| Formula | Space group | System | Method | Remark | Result |
|---|---|---|---|---|---|
| C₁₀H₁₄O₄Pt | P1̄ | - | HSE06+D3 | doubtful | direction-averaged hole mass mh (harmonic mean) 2.252 m_0 |
| CSi | P3m1 | +1% biaxial strain in the (11-20) plane | MACE-MPA-0 (machine-learned potential) | - | strain-induced change in total energy 3.416 meV/atom; average in-plane stress (tensile positive) 5.106 GPa |
| YCoC | P42/mmc | - | PBEsol+SOC | - | net magnetic moment μ 0.1 μ_B/atom |
| In3GaAl3P7 | R3m | - | r2SCAN meta-GGA | - | direction-averaged hole mass mh (harmonic mean) 0.323 m_0 |